## Ta₁₅Ru in Pm-3m
r2SCAN meta-GGA results
unscreened Drude plasma energy: 6.81 eV
lowest bulk plasmon energy: 22.17 eV
plasmonic figure of merit −ε′/ε″ at 633 nm: 0.15
αs (opaque sample): 34 %
T_vis of a 10 nm film: 28 %
average interband dielectric loss factor ε″ over the 800–2500 nm band: 23

## Mg4Se3S in Pmn21
GW (G₀W₀@r2SCAN) results
computed E_gap: 4.85 eV

## RbFeF₃ in Cmmm
r2SCAN+U results
average partial charge on rubidium by Bader partitioning: 0.90 e
average partial charge on iron by Bader partitioning: 1.59 e
average partial charge on fluorine by Bader partitioning: -0.83 e

## Ni₂InSnO₆ in R3
r2SCAN+U results
EFG Vzz (In): 6.51 ×10²¹ V/m²
ηQ(In): 0.00
In NQCC (absolute value): 122 MHz
frequency of the uppermost In NQR line: 20.3 MHz
EFG Vzz (Sn): 4.78 ×10²¹ V/m²
ηQ(Sn): 0.00

## Sc5Ir4Au in P4/mmm
r2SCAN meta-GGA results
interband contribution to ε2 at 3 eV: 7.4
interband contribution to ε2 at 5 eV: 17

## Rh₂PdAl₃ in P4/mmm
r2SCAN meta-GGA results
number of electrons in occupied 4d states per Rh atom: 8.5
Rh 4d-band center vs. EF (occupied states): -3.43 eV
number of electrons in occupied 4d states per Pd atom: 9.4
Pd 4d-band center vs. EF (occupied states): -4.20 eV
number of electrons in occupied 3p states per Al atom: 2.1
Al 3p-band center vs. EF (occupied states): -4.64 eV

## Ca₈AuZn₂ in Cm
r2SCAN meta-GGA results
average volume of calcium atoms by Bader partitioning: 22.8 Å^3
average volume of gold atoms by Bader partitioning: 62.6 Å^3
average volume of zinc atoms by Bader partitioning: 61.9 Å^3

## Rb₄K₃F₈ in C2/m
HSE06 hybrid DFT results
computed Eg (one spin channel): 7.76 eV